Simulation summary

- L21 HfNi2Sn, (110) slab, 11.0-Å-thick slab: r2SCAN+rVV10 density of states within about 0.2 eV of the Fermi level 0.685 states/eV per atom
- CrPS3Te [C2/m], sheet, 2 layers: HSE06 electron affinity 4.81 eV
- zinc-blende BeSe [F-43m]: revM11 computed band gap 7.99 eV; vs observed: band gap = 4.3 eV (adamantine, 300 K)
- KSnFBr2 [P21/m], sheet, 2 layers: rVV10 electron affinity 3.16 eV